We ran PBEsol in Quantum ESPRESSO on r²SCAN+rVV10 geometries on a slab of Pca2_1 ZrO2(001) in contact on both sides with the Ni face of short-circuited NiSi2(001) electrodes (8 cation planes thick, fluorite-type NiSi2 strained to fit the film, abrupt single-domain model, polarization counted from cubic fluorite) (remark: not checked against measurements; the electrode is strained by up to 5.8%) and found that its electric field across the film thickness (negative when opposing the polarisation) is 1.0 MV/cm.

When a short-circuited metal-insulator-metal stack of Mo(110), tetragonal P42/nmc Hf0.5Zr0.5O2(100) and Mo(110) (8 cation planes thick, ordered alloy, clamped to the polar phase's lattice, pseudocubic indices, fourfold axis in the plane along the polar phase's long axis, bcc Mo strained to fit the film, abrupt single-domain model) is calculated with TASK on r²SCAN+rVV10 geometries (remark: not checked against measurements), the absolute value of the out-of-plane field Ez in the film is 0.1 MV/cm.

We ran PBEsol on r²SCAN+rVV10 geometries on the short-circuited Re(0001)/Pca2_1-Hf0.5Zr0.5O2(001)/Re(0001) heterostructure (8 cation planes thick, ordered alloy, hcp Re strained to fit the film, abrupt single-domain model, polarization counted from cubic fluorite) (remark: not checked against measurements; the electrode is strained by up to 5.5%) and found that its electric field across the film thickness (negative when opposing the polarisation) is 3.1 MV/cm.

When a shorted capacitor of polar (Pca21) Hf0.5Zr0.5O2 (001) between W(110) electrodes (8 cation planes thick, ordered alloy, bcc W strained to fit the film, abrupt single-domain model, polarization counted from cubic fluorite, with La in place of all the outermost cations and 1/2 O removed for each outermost cation at its top interface, polarized toward the top interface) is calculated with PBEsol on r²SCAN+rVV10 geometries (remark: not checked against measurements), the electric field across the film thickness (negative when opposing the polarisation) is 0.5 MV/cm.

When a P4mm BaTiO3(001) slab between two RuO2-terminated SrRuO3(001) electrodes held at the same potential (17 cation planes thick, ending in BaO, at -2% biaxial strain, cubic perovskite SrRuO3 strained to fit the film, abrupt single-domain model) is calculated with TASK on r²SCAN+rVV10 geometries (remark: not checked against measurements; sensitive to spin; carriers spilled into the film in r2SCAN+rVV10, so barriers and fields reflect a pinned band edge, not the interface), the electric field across the film thickness (negative when opposing the polarisation) is -4.4 MV/cm.

We ran RPBE on r²SCAN+rVV10 geometries on the short-circuited Ag(111)/Pca2_1-HfO2(001)/Ag(111) heterostructure (8 cation planes thick, fcc Ag strained to fit the film, abrupt single-domain model, polarization counted from cubic fluorite) (remark: not checked against measurements) and found that its electric field across the film thickness (negative when opposing the polarisation) is -2.1 MV/cm.

We ran RPBE on r²SCAN+rVV10 geometries on the Cr(111)/Pca2_1-Hf0.5Zr0.5O2(111)/Cr(111) junction in short circuit (6 cation planes thick, ordered alloy, bcc Cr strained to fit the film, abrupt single-domain model, polarization counted from cubic fluorite) (remark: not checked against measurements; the electrode is strained by up to 6.0%; sensitive to spin) and found that its electric field across the film thickness (negative when opposing the polarisation) is 2.6 MV/cm.

When wurtzite Al0.67Sc0.33N(0001) sandwiched between short-circuited Re(0001) electrodes (8 cation planes thick, ordered alloy with zigzag chains of the rarer cation, hcp Re strained to fit the film, abrupt single-domain model) is calculated with PBEsol on r²SCAN+rVV10 geometries (remark: not checked against measurements), the electric field across the film thickness (negative when opposing the polarisation) is 0.7 MV/cm.

We ran LDA on r²SCAN+rVV10 geometries on a P4mm PbZr0.5Ti0.5O3(001) slab between two VO2-terminated SrVO3(001) electrodes held at the same potential (17 cation planes thick, ending in PbO, ordered alloy, cubic perovskite SrVO3 strained to fit the film, abrupt single-domain model) (remark: not checked against measurements; sensitive to spin; a band edge is near the Fermi level in r2SCAN+rVV10, so carriers may spill into the film) and found that its electric field across the film thickness (negative when opposing the polarisation) is -3.2 MV/cm.

When a shorted MIM structure with TiC(001) plates and a (001)-oriented P4mm KNbO3 insulator (16 cation planes thick, ending in NbO2 below and KO above, rock-salt TiC strained to fit the film, abrupt single-domain model, polarized toward the top interface) is calculated with PBEsol on r²SCAN+rVV10 geometries (remark: not checked against measurements; the electrode is strained by up to 8.1%; sensitive to the k-mesh; carriers spilled into the film in r2SCAN+rVV10, so barriers and fields reflect a pinned band edge, not the interface), the electric field across the film thickness (negative when opposing the polarisation) is -1.8 MV/cm.

When a short-circuited TiN(111)/Al0.67Sc0.33N(0001)/TiN(111) capacitor with a wurtzite film and Ti-terminated electrodes (8 cation planes thick, ordered alloy with zigzag chains of the rarer cation, at -1% biaxial strain, rock-salt TiN strained to fit the film, abrupt single-domain model) is calculated with LDA on r²SCAN+rVV10 geometries (remark: not checked against measurements; the electrode is strained by up to 6.5%), the electric field across the film thickness (negative when opposing the polarisation) is 5.6 MV/cm.

When a P4mm BaTiO3(001) slab between two SrO-terminated SrMoO3(001) electrodes held at the same potential (17 cation planes thick, ending in TiO2, cubic perovskite SrMoO3 strained to fit the film, abrupt single-domain model) is calculated with r²SCAN+rVV10 (remark: not checked against measurements; carriers spilled into the film in r2SCAN+rVV10, so barriers and fields reflect a pinned band edge, not the interface), the electric field across the film thickness (negative when opposing the polarisation) is -1.5 MV/cm.